Computed values

La2Fe5B4 in No. 69 by r2SCAN with spin–orbit coupling → spin magnetisation 0.42 T
InVF6 in No. 163 by r2SCAN with spin–orbit coupling → spin magnetisation 0.22 T
elpasolite K2NaCrF6 by r2SCAN with spin–orbit coupling → spin magnetisation 0.25 T
ZrFe2B2 in No. 139 by r2SCAN with spin–orbit coupling → spin magnetisation 0.87 T